Calculated properties

the gas-phase protolysis Ti(OH)F3 + H2O → Ti(OH)2F2 + HF by transition-state theory with Eckart tunneling on r2SCAN-D4//ωB97X-D3(BJ) (remark: the same calculation in ωB97M-V missed its lab check on rates) => log10 of the bimolecular rate constant in cm³/(molecule·s) at 100 °C (high-pressure limit) -17.8, log10 of the bimolecular rate constant in cm³/(molecule·s) at 200 °C (high-pressure limit) -17.0, log10 of the bimolecular rate constant in cm³/(molecule·s) at 300 °C (high-pressure limit) -16.4, log10 of the bimolecular rate constant in cm³/(molecule·s) at 400 °C (high-pressure limit) -16.0
the gas-phase protolysis MoOCl4 + HBr → MoOBrCl3 + HCl by transition-state theory with Eckart tunneling on r2SCAN-D4//ωB97X-D3(BJ) (remark: the same calculation in ωB97M-V missed its lab check on rates) => log10 of the bimolecular rate constant in cm³/(molecule·s) at 100 °C (high-pressure limit) -17.7, log10 of the bimolecular rate constant in cm³/(molecule·s) at 200 °C (high-pressure limit) -16.7, log10 of the bimolecular rate constant in cm³/(molecule·s) at 300 °C (high-pressure limit) -16.1, log10 of the bimolecular rate constant in cm³/(molecule·s) at 400 °C (high-pressure limit) -15.6